Within HSE06 on r2SCAN geometries, a Ga atom (bonded to 5 O; 3.56 Å from the defect) at interstitial H (charge -1; as H on metal; nearest metals Zn at 1.6 Å, Zn at 1.7 Å, In at 3.2 Å, In at 3.2 Å and Ga at 3.3 Å) in InGaZnO₄ (amorphous) (remark: such values missed their lab check; a learned potential made the glass; usually not the lowest form at this charge) is found to have a gallium-71 quadrupolar coupling C_Q of 14.3 MHz.